When the 119Sn Mössbauer resonance in tetragonal La₄ZrSn₃ [I4/mcm] is calculated with r2SCAN, the average isomer shift relative to CaSnO₃ or SnO₂ is 1.82 mm/s.